Calculated properties

Crystal	System	Method	Shortest adsorbate-surface Ir-Ir bond length [Å]	d(P_ads–Ir_surf), shortest [Å]	d(H_ads–Ir_surf), shortest [Å]	Longest Ir–P bond in the adsorbed species [Å]	Longest F–P bond in the adsorbed species [Å]	Intra-adsorbate Ir–H bond length [Å]
IrH(PF3)3 adsorbed on Ir(111) with a precoverage of 5.6 CO nm⁻²	supercell area of 1.61 nm²	rev-vdW-DF2	2.63	2.45	1.73	2.35	1.64	1.95